First-principles data

DFT (PBE) gives TaSiC2 [P3m1] a length of lattice vector a of 3.218 Å, a unit-cell edge length c of 5.556 Å, a mass density of 7.768 g/cc, an average nearest-neighbour interatomic distance of 1.968 Å and a minimum interatomic distance of 1.935 Å.
MACE-MPA-0 (machine-learned potential) gives C<sub>5</sub>NNb<sub>3</sub>Ta<sub>3</sub> [Pm, No. 6] a bulk modulus B<sub>0</sub> of 258 GPa.
r2SCAN meta-GGA gives Ga<sub>2</sub>S<sub>2</sub>SeTeTl<sub>2</sub> [Pma2, No. 28] (remark: doubtful: it includes the strain energy of another functional's geometry) a mixing energy relative to Tl<sub>2</sub>Ga<sub>2</sub>SeTe<sub>3</sub> and Tl<sub>2</sub>Ga<sub>2</sub>SeS<sub>3</sub> in the Pma2 structure of 15.81 meV atom⁻¹.
DFT-LDA gives the (111) surface of Ru2P [Fm-3m] (9.5 Å film) a mean density of states in a window of roughly ±0.2 eV centred on E<sub>F</sub> of 1.370 states/eV per atom.
DFT (PBEsol) predicts that Cu substituting for Mn in L12 Ni3Mn [Pm-3m] (1 in 8) has a length of lattice vector a of 3.500 Å, an average distance from the dopant site to its 12 nearest neighbors of 2.476 Å and a ΔV<sub>atom</sub>/V<sub>atom</sub> of -0.368 %.
HSE06 hybrid DFT predicts that Ge<sub>3</sub>Sn (10-10) [P-3m1, No. 164] (7.2 Å film, hydrogen-capped) has a calculated band-gap energy of 1.31 eV.
DFT (PBE) predicts that BaAl2B2O7 [R32] (remark: doubtful) has a direction-averaged hole mass m<sub>h</sub> (harmonic mean) of 5.268 mₑ.
DFT (PBE) predicts that CN<sub>4</sub>Zr<sub>5</sub> [I4/mmm, No. 139] has a mean density of states in a window of roughly ±0.2 eV centred on E<sub>F</sub> of 0.307 states/eV per atom, a Voigt–Reuss–Hill shear modulus of 156.3 GPa, a Young's modulus (Voigt–Reuss–Hill average) of 386.4 GPa, an elastic constant C<sub>11</sub> of 444.5 GPa, an elastic constant C<sub>12</sub> of 178.7 GPa and an elastic constant C<sub>13</sub> of 111.0 GPa.
AM05 gives 2H-Te<sub>2</sub>W (remark: doubtful: it includes the strain energy of another functional's geometry) a formation enthalpy of -0.04 eV per atom. Measurements on Te2W (Pmn21) find a formation enthalpy of -38 kJ/mol (single crystal, 298.15 K, fluorine combustion calorimetry).
DFT (PBE) predicts that WZ InP (11-20) (4.2 Å film) has an ionization energy of 5.59 eV. As measured, InP (F-43m) has an ionisation energy of 5.7 eV (sum of gap and electron affinity).
DFT (PBEsol) gives ferroelectric LiNbO<sub>3</sub> a static dielectric constant ε<sub>0</sub> of 38.4. In the lab, it shows a static permittivity of 28 (single crystal, 298 K, component along modulating field).
r²SCAN+SOC gives GeNi<sub>4</sub>Si (100) [Pmn2<sub>1</sub>, No. 31] (5.6 Å film) a work function φ of 4.88 eV.